formula & space group & method & Gd spin moment [μB] \\
\hline
K$_3$GdF$_6$ & #14 & BLYP & 6.79 \\